{"formula": "F6 Mn2 Pb1", "sg": "No. 162", "case": "ISPIN = 1", "xc": "DFT (LDA)", "remark": "doubtful: it includes the strain energy of another functional's geometry", "total energy relative to the ferromagnetically initialized calculation [meV per Mn atom]": 1728}
{"formula": "scheelite-type BaWO4", "sg": "I41/a", "case": "started as C2/c", "xc": "DFT-r2SCAN", "remark": "doubtful: a label or description may not fit the structure that was computed", "G_Hill [GPa]": 26.13, "Hill-averaged Young's modulus [GPa]": 68.94, "second-order elastic constant C11 [GPa]": 99.30, "second-order elastic constant C12 [GPa]": 58.32, "second-order elastic constant C13 [GPa]": 44.27}
{"formula": "AgAl3As2Se2", "sg": "P-4m2", "xc": "r²SCAN+D4", "mean atomic volume [A^3/atom]": 23.5}
{"formula": "Li7 Ni2", "sg": "No. 162", "xc": "DFT-HSE06", "remark": "without LO-TO splitting", "top zone-centre optical mode [1/cm]": 469}
{"formula": "Ir1 Si1", "sg": "No. 194", "xc": "optB88-vdW", "bulk modulus [GPa]": 212}
{"formula": "As2 Ga1 In1", "sg": "No. 156", "xc": "MACE-MPA-0 (machine-learned potential)", "mean atomic volume [A^3/atom]": 26.9}
{"formula": "CuSnO2", "sg": "C2/m", "case": "-4.5% biaxial strain in the (010) plane, other dimensions held", "xc": "r²SCAN+D3(BJ)", "largest local magnetic moment (spin contribution) [μ_B]": 0.612, "average in-plane stress (tensile positive) [GPa]": -6.528}
{"formula": "H1 I1 Mn1 O1", "sg": "No. 26", "case": "(010)-plane biaxial strain: -3%, cell clamped out of plane", "xc": "DFT-PBEsol", "net magnetic moment μ [μ_B/atom]": 0.00}
{"formula": "Br4 Cs2 F2 Ti1", "sg": "No. 12", "xc": "vdW-DF-cx", "average electron effective mass [m0]": 2.05}
{"formula": "Al2 Mg2 O5", "sg": "No. 194", "xc": "DFT-PBEsol", "softest optical mode frequency at q = 0 (negative if unstable) [1/cm]": 48.26, "mean clamped-ion dielectric constant": 3.201, "reflectance (589 nm) [%]": 8.654, "index of refraction at 589 nm": 1.834, "imaginary part of the refractive index at 589 nm": 0.000, "index of refraction at 193 nm": 2.057}
{"formula": "C8H12", "sg": "No. 15", "case": "P = 2 GPa", "xc": "GLLB-SC", "average electron effective mass [m0]": 1.35}
{"formula": "Cu2GeO3", "sg": "Cm", "xc": "DFT-PBEsol", "theoretical density [g/cm^3]": 6.074, "mean nearest-neighbour (NN) spacing [Å]": 1.841, "unit-cell parameter a [Å]": 5.398, "length of lattice vector b [Å]": 9.939, "unit cell dimension c [Å]": 5.299, "angle β between the conventional lattice vectors a and c [degrees]": 107.6}
{"formula": "In1 Sr6 Zn1", "sg": "No. 65", "xc": "HSEsol", "calculated band gap [eV]": 0.00}
{"formula": "Hg6 Mg1 Te7", "sg": "No. 160", "xc": "PET-OMAD-S (machine-learned potential)", "remark": "without LO-TO splitting", "top zone-centre optical mode [1/cm]": 247}
{"formula": "Au4 Ge1", "sg": "No. 87", "case": "keeping the Au4Sn lattice", "xc": "DFT-r2SCAN", "N(E) within ~0.2 eV of EF [states/eV per atom]": 0.365}
{"formula": "Al6 K1", "sg": "No. 221", "xc": "PET-OMAD-S (machine-learned potential)", "softest optical mode frequency at q = 0 (negative if unstable) [1/cm]": -30.89}
{"formula": "Ag5 Ga1 Mn2", "sg": "No. 55", "xc": "r²SCAN+rVV10", "remark": "not the ground state", "calculated band gap [eV]": 0.00}
{"formula": "Bi2 Hf6 Sn1", "sg": "No. 190", "xc": "PET-MAD-S 1.6 (machine-learned potential)", "heat of formation [eV per atom]": -0.18}
{"formula": "Mo3CAs", "sg": "Cmcm", "xc": "PET-OMAD-S (machine-learned potential)", "mean atomic volume [A^3/atom]": 13.4}
{"formula": "Co3Pt4Cu5", "sg": "P3m1", "xc": "DFT-r2SCAN", "heat of formation [eV per atom]": 0.03}
{"formula": "Sc6ZrTi", "sg": "Pmm2", "xc": "DFT-r2SCAN", "net magnetic moment μ [μ_B/atom]": 0.38}
{"formula": "Cd1 Mn1 Si1", "sg": "No. 129", "xc": "DFT (LDA)", "remark": "not the ground state", "net magnetic moment μ [μ_B/atom]": 0.61}
{"formula": "Pt1 W8", "sg": "No. 139", "xc": "DFT-PBEsol", "N(E) within ~0.2 eV of EF [states/eV per atom]": 0.795, "G_Hill [GPa]": 108.5, "Hill-averaged Young's modulus [GPa]": 291.8, "second-order elastic constant C11 [GPa]": 423.3, "second-order elastic constant C12 [GPa]": 264.8, "second-order elastic constant C13 [GPa]": 247.2}
{"formula": "Mg1 Ru4 Ti3", "sg": "No. 166", "xc": "AM05", "N(E) within ~0.2 eV of EF [states/eV per atom]": 0.693}